Simulation summary

formula & symmetry & system & theory & remark & result \\
\hline
gaseous RuF(CO)2 & - & name: dicarbonylfluororuthenium & G0W0@ωB97X-D3(BJ)//ωB97X-D3(BJ) & not checked against measurements & binding energy of occupied level 1 (counted from the highest, with levels of like energy grouped) 9.8 eV; binding energy of occupied level 2 (counted from the highest, with levels of like energy grouped) 10.0 eV; binding energy of occupied level 3 (counted from the highest, with levels of like energy grouped) 10.2 eV; binding energy of occupied level 4 (counted from the highest, with levels of like energy grouped) 10.7 eV; binding energy of occupied level 5 (counted from the highest, with levels of like energy grouped) 13.1 eV; binding energy of occupied level 6 (counted from the highest, with levels of like energy grouped) 13.5 eV \\
bare Cu(111) surface & - & band of the symmetric Mo-Cl stretch of Cl bonded to Cu and Mo (one mode per cell) at the reacting site after the step MoOCl4 → MoOCl3* + Cl*, cell area 0.9 nm² & r²SCAN+rVV10 & such values missed their lab check in r2SCAN+rVV10; the product may have lower forms & harmonic wavenumber 311 cm-1 \\
wurtzite GaN & P63mc & Sc on Ga's site next to Zn on Ga's site, charge 0, spin 1/2, about Cs symmetry, nucleus: N with 2 Ga at 1.91 Å, 1 Zn at 1.97 Å and 1 Sc at 2.06 Å, 3.25 Å from the atom with the most spin & r²SCAN on HSE06 geometries & in a test radical the isotropic part was over 25% off the all-electron value & isotropic ¹⁴N hyperfine coupling a 4.37 MHz; axial ¹⁴N hyperfine coupling b (A∥ = a + 2b) 4.05 MHz \\
pristine Ta(110) & - & ordered monolayer of the carboxylic acid C7H5F9O2 (R-COOH → RCOO* + ½ H2, R = 1H,1H,2H,2H-perfluorohexyl), areal density 3.72 nm⁻², 2-molecule supercell & BEEF-vdW on rev-vdW-DF2 geometries & this kind of calculation missed its lab check; such changes were mostly too negative; a carboxylate has bent over, and binds through its carbon too & change in work function on coating 0.74 eV \\
alpha-quartz SiO2 & P3221 & N on O's site next to interstitial Li, net spin 1 μB at charge +1 and 0 μB at charge 0 & r2SCAN & such values missed their lab check & relaxation energy (charge +1, from the geometry of charge 0) 1.20 eV; Huang Rhys factor (charge +1, from the geometry of charge 0) 22; effective phonon energy (charge +1, along the +1/0 configuration coordinate) 45 meV; relaxation energy (charge 0, from the geometry of charge +1) 1.33 eV; Huang Rhys factor (charge 0, from the geometry of charge +1) 22; effective phonon energy (charge 0, along the +1/0 configuration coordinate) 51 meV \\
short-circuited NiSi2(110)/HfO2(001)/NiSi2(110) capacitor with a ferroelectric Pca2_1 film & - & 8 cation planes thick, fluorite-type NiSi2 strained to fit the film, abrupt single-domain model, polarization counted from cubic fluorite, polarized from bottom to top, with one O moved from the film's outermost layer into the electrode at the bottom interface, one per 79 Å², neutral cell, planes counted from the interface that the polarization points away from & r²SCAN+rVV10 & not checked against measurements & out-of-plane polar cation-anion offset in cation plane 2 0.33 Å; out-of-plane polar cation-anion offset in cation plane 3 0.34 Å; out-of-plane polar cation-anion offset in cation plane 4 0.35 Å; out-of-plane polar cation-anion offset in cation plane 5 0.36 Å; out-of-plane polar cation-anion offset in cation plane 6 0.36 Å; out-of-plane polar cation-anion offset in cation plane 7 0.37 Å \\
ZrSiO4 & I41/amd, No. 141 & ruthenium interstitial & HSE06 & - & distance from the Ru atom to its nearest neighbour, O (charge +5) 1.80 Å; distance from the Ru atom to its nearest neighbour, O (charge +4) 1.95 Å; distance from the Ru atom to its nearest neighbour, O (charge +3) 1.98 Å; distance from the Ru atom to its nearest neighbour, O (charge +2) 2.03 Å; distance from the Ru atom to its nearest neighbour, O (charge +1) 2.04 Å; distance from the Ru atom to its nearest neighbour, O (charge 0) 2.01 Å \\
monoclinic Ga2O3 & - & interstitial gallium complexed with substitutional magnesium on the gallium site, charge +1, spin 1/2, on the Ga site with 6 O at a mean 2.00 Å, about C1 symmetry, nucleus: Ga with 4 O at 1.82 to 2.21 Å and 1 Ga at 2.48 Å, part of the defect and with the most spin & PBEsol on HSE06 geometries & this charge is never the stable one; the isotropic part lacks core polarization & isotropic ⁶⁹Ga hyperfine coupling a 1905 MHz; axial ⁶⁹Ga hyperfine coupling b (A∥ = a + 2b) 53.5 MHz \\
aqueous Si-C bond scission in Si(OH)F2-CH3 (low-k OSG cluster model) by 2 HF & - & associative route in 1 M pre-associated etchant with 3 extra explicit solvent waters & ωB97M-V/C-PCM//B3LYP-D4 & this method missed its lab check & Gibbs energy of the reactant complex relative to the separated reactants (25 °C) 35.4 kJ/mol; Gibbs energy of the intermediate relative to the separated reactants (adduct, 25 °C) 58.7 kJ/mol; Gibbs energy of the second transition state relative to the separated reactants (Si-C breaks and 3 H transfers, 25 °C) 146.8 kJ/mol; Gibbs energy of the product complex relative to the separated reactants (25 °C) -80.3 kJ/mol \\
O vacancy complexed with added hydrogen near the interface of a Si4O5N2 film with its Si(001) substrate & - & 4.7 Å from interface 1 on the amorphous Si4O5N2 side & r2SCAN & one site in one model; one charge is only metastable; the passivant doesn't stay bonded at the defect; the defect moves or rebonds away from this site; its rebonding leaves an atom further out short of a bond; its depth differs with its charge; the same calculation in HSE06 missed its lab check & transition level above valence band of Si (+3/+2) -1.03 eV; transition level above valence band of Si (+3/+1) -1.33 eV; transition level above valence band of Si (+2/+1) -1.63 eV \\
C & Fd-3m, No. 227 & substitutional tin impurity complexed with a substitutional magnesium impurity, charge +2, spin 1, about C3v symmetry, nucleus: C with 4 C at 1.52 to 1.55 Å, 2.37 Å from the atom with the most spin, mean of 6 alike & r²SCAN on HSE06 geometries & probably depends on the cell's size; in a test radical the isotropic part was over 25% off the all-electron value & isotropic ¹³C hyperfine coupling a 4.90 MHz; axial ¹³C hyperfine coupling b (A∥ = a + 2b) 1.70 MHz \\
MoOCl3 + Si2Cl6 → MoO(SiCl3)Cl2 + SiCl4 (silylation, gas phase) & - & - & ωB97X-D3(BJ) & - & activation entropy at 298 K and 1 bar (from separated reactants, doublet path) -214.7 J/(mol K); zero-point contribution to the activation enthalpy (from separated reactants, doublet path) 3.6 kJ/mol \\
hydroxylated hexagonal La2O3(0001), with 10.0 OH per nm² & - & adsorbed product of the step O-H* + O-Ta(NMe2)4* → (O)2Ta(NMe2)3* + HNMe2 (earlier: Ta(NMe2)5 binds at O-H and loses NMe2 as HNMe2), coverage 0.83 per nm² & r²SCAN on r²SCAN+rVV10 geometries & one of several forms of this termination; the surface is metastable, as it has a lower form; the product may have lower forms & shift of the vacuum level by the adsorbate (relative to the adsorbate-free surface) 0.79 eV \\
reaction Sc(Me-amd)Cp2(g) + 4 [Al(CH3)2Cl]2(g) → Al3Sc(s) + AlCp(g) + 4 Al(CH3)Cl2(g) + 19/2 C2H4(g) + 2 HCN(g) + 5 H2(g) & - & Me-amd: N,N'-dimethylacetamidinate & optB88-vdW//rev-vdW-DF2 & this method missed its lab check, putting depositions too far uphill & electronic reaction energy 19.44 eV; reaction free energy with each gas at 1 bar (200 °C) 7.18 eV; reaction free energy with each gas at 1 bar (300 °C) 4.95 eV; reaction free energy with each gas at 1 bar (400 °C) 2.74 eV \\
wurtzite AlN & - & substitutional scandium on the aluminum site complexed with substitutional lithium on the aluminum site, charge +1, spin 3/2, about Cs symmetry, nucleus: Li with 4 N at 1.99 to 2.11 Å, part of the defect, 2.11 Å from the atom with the most spin & DD-PBE0 on HSE06 geometries & - & isotropic ⁷Li hyperfine coupling a -0.43 MHz; axial ⁷Li hyperfine coupling b (A∥ = a + 2b) -1.23 MHz; quadrupole coupling eQVzz/h of ⁷Li 0.14 MHz; net spin on the atom (in its Voronoi cell) 0.122 electrons \\
Zr(C2H5)I3* → Zr(C2H4)I3* + H* on the Al-terminated D0₂₃ ZrAl3(110) surface & - & - & rev-vdW-DF2 & this method missed its lab check; the barrier may be too low, as DFT didn't follow the whole path & activation barrier from the adsorbed reactant 0.70 eV \\